* Ba2CaTaO6 in C2/m, No. 12: r2SCAN DOS within ~0.2 eV of E_F 0.939 states/eV per atom
* TaNb3Ti2C3 in P3m1, No. 156: PBEsol DOS within ~0.2 eV of E_F 0.814 states/eV per atom
* beta1-V2H: PBEsol DOS within ~0.2 eV of E_F 0.714 states/eV per atom, average Fermi velocity 3.472 10⁵ m/s, isotropically averaged Drude plasma energy 5.698 eV, direction-averaged ρλ 6.756 10⁻¹⁶ Ω m²
* Ni2Te in Cmcm, No. 63, +0.5% (010) biaxial strain: HSE12 DOS within ~0.2 eV of E_F 0.391 states/eV per atom
* Sc2InAlC in P4/mmm: WC DOS within ~0.2 eV of E_F 0.192 states/eV per atom
* MoNbRuCu in P2/m, No. 10: BEEF-vdW DOS within ~0.2 eV of E_F 0.768 states/eV per atom, average Fermi velocity 4.299 10⁵ m/s
* Ti3TaIn2 in P4/mmm, No. 123, pressure: 10 GPa: LDA DOS within ~0.2 eV of E_F 0.675 states/eV per atom
* ScPtCd in I4mm, No. 107, using the ScPtAu cell parameters: AM05 DOS within ~0.2 eV of E_F 0.321 states/eV per atom, average Fermi velocity 5.376 10⁵ m/s
* TaPt8 in I4/mmm, No. 139, +1.6% uniaxial strain parallel to [100]: HSE12 DOS within ~0.2 eV of E_F 0.547 states/eV per atom, elastic strain energy 2.370 meV atom⁻¹, tension-positive uniaxial stress 3.004 GPa
* HfZrSe3Te in P3m1, No. 156: rVV10 DOS within ~0.2 eV of E_F 0.198 states/eV per atom
* BaY in Cmmm, No. 65: WC DOS within ~0.2 eV of E_F 1.780 states/eV per atom, average Fermi velocity 2.213 10⁵ m/s, isotropically averaged Drude plasma energy 3.068 eV, direction-averaged ρλ 15.87 10⁻¹⁶ Ω m²
* L12 VPd3, +0.75% uniaxial strain parallel to [111]: HSE06 (remark: not the ground state) DOS within ~0.2 eV of E_F 0.703 states/eV per atom, spin polarisation near the Fermi level 34.63 %, maximum site-projected spin moment 2.203 Bohr magnetons
* Cu3Ga in Pm-3m: PBEsol+SOC DOS within ~0.2 eV of E_F 0.293 states/eV per atom, average Fermi velocity 10.66 10⁵ m/s
* NiAs-type TiS: r2SCAN DOS within ~0.2 eV of E_F 0.614 states/eV per atom, average Fermi velocity 2.750 10⁵ m/s
* Ta3NbCo2 in Fmm2, No. 42: HSE06 DOS within ~0.2 eV of E_F 0.606 states/eV per atom, polycrystalline shear modulus in the Voigt-Reuss-Hill approximation 63.48 GPa, E_Hill 174.7 GPa, polycrystalline Poisson's ratio ν (Hill average) 0.376, v_L (polycrystal) 4.824 km/s, polycrystalline transverse sound velocity 2.153 km/s
* 3R-TaSe2, +4.5% shear deformation between [1-100] and [11-20]: rVV10 DOS within ~0.2 eV of E_F 0.836 states/eV per atom, average Fermi velocity 2.527 10⁵ m/s, elastic strain energy 7.232 meV atom⁻¹, shearing stress 2.203 GPa